Computed values

According to optB88-vdW//rev-vdW-DF2, the step Al(N,N'-dimethylacetamidinate)(CH3)* → Al(CH3)* + N,N'-dimethylacetamidinate* on Al-terminated Ni2Al3(10-11) (Me-amd: N,N'-dimethylacetamidinate) (remark: this method puts whole depositions too far uphill) has a reaction energy (each species adsorbed separately) of 0.08 eV.

At the HSE level, the O–Nb complex (O_i–Nb_Zr) in m-ZrO2 (charge 0, spin 1/2, about C1 symmetry, nucleus: O with 3 Zr at 2.04 to 2.18 Å, 2.56 Å from the atom with the most spin) (remark: this charge is never the stable one) shows a principal ¹⁷O hyperfine value (smallest in size) of -2.05 MHz, a principal ¹⁷O hyperfine value (middle in size) of -2.11 MHz, a principal ¹⁷O hyperfine value (largest in size) of -17.6 MHz and a core-polarization part of the isotropic ¹⁷O hyperfine coupling of 4.11 MHz.

At the ωB97M-V//ωB97X-D3(BJ) level, the gas-phase ion-pair formation e⁻ + W(CO)5(SMe2) → W(CO)5⁻ + Me2S⁺ + e⁻ (remark: not checked against measurements) shows a thermochemical threshold energy at 0 K of 8.08 eV.

According to r²SCAN, Si–vacancy pair on the Ti sublattice in titanium silicide Ti5Si3 (space group P6_3/mcm, #193) (remark: not checked against measurements; a lower path may exist; uses lower magnetic states in which it wasn't relaxed; the path runs obliquely to this direction) has a migration volume (along c) of 1.0 Å³ and a magnitude of the saddle's imaginary frequency (along c) of 4.9 THz.

At the r²SCAN level, an O atom (bonded to 4 Zn; 2.61 Å from the defect) at an O vacancy holding one H (charge +1; as H on metal; the missing O was bonded to 4 Zn; nearest metals Zn at 1.6 Å, Zn at 2.0 Å, Zn at 2.1 Å, Zn at 2.9 Å and Zn at 3.5 Å) in amorphous GaZnO_x (Ga/Zn = 1/5) (remark: such values missed their lab check; a learned potential made the glass) shows a quadrupole coupling C_Q of ¹⁷O of -1.55 MHz and a field-gradient asymmetry η of 0.67.

According to optB88-vdW//rev-vdW-DF2, the reaction Ti(CH3)2Cp2* → Ti(CH3)Cp2* + CH3* on Si/Ti-terminated C54-TiSi2(131) (axes a < b < c) (remark: this method puts whole depositions too far uphill; an adsorbate's ring lies on the surface, and has nearly left its metal) has a reaction energy (each species adsorbed separately) of -1.11 eV.

At the HSE level, interstitial hydrogen in amorphous indium gallium zinc oxide (In:Ga:Zn = 4:1:1) (174-atom sample no. 7, Fermi level at the conduction band minimum, against ½H2) (remark: a learned potential made the glass; the activation energy is too high, to judge by measurements; corrected for the glass's own relaxation) shows a lowest formation energy plus long-range migration barrier (charge +1) of -0.34 eV.

According to r2SCAN+rVV10//rev-vdW-DF2, RhCl(PF3)2 adsorbed on Zn-precovered Rh(111) with 15.9 Zn atoms per nm² (1.57 nm² cell) (remark: the same calculation in rev-vdW-DF2 missed its lab check on clean surfaces; it may split as it lands; the slab's lower magnetic state isn't used) has an adsorption energy (negative if bound) of -2.92 eV and a change in adsorption energy from the clean surface (positive if weaker) of 0.94 eV.